| formula | case | functional | remark | shortest bond from adsorbate As to surface Si [Å] | largest change in As-H bond length on adsorption [Å] |
|---|---|---|---|---|---|
| AsH$_3$ adsorbed on clean Si(100)-(2×2), primitive cell, buckled dimers | coverage 0.85 per nm², intact | r²SCAN+rVV10 | at best metastable, as a reacted form is lower in r2SCAN+rVV10 | 2.42 | -0.017 |